DFT results

[r2SCAN+rVV10 shifted to the HSE06 gap] C4H5F2NO2 (P21/c): energy at which direct absorption first reaches 1 per micrometre = 7.36 eV, calculated onset–gap separation (E_onset − E_gap) = 0.16 eV, energy at which direct absorption first reaches 10 per micrometre = 7.47 eV, α_dir(589 nm) = 0.00 per μm, limiting efficiency of a 0.5-micrometre-thick solar cell based on the direct absorption spectrum = 0.0 %
[r2SCAN+rVV10] C8H8AgF3N4O3S (P-1): calculated energy band gap = 2.50 eV